Simulation summary

## SnAuAs in C2
GGA-PBEsol results
volume: 24 Å³/atom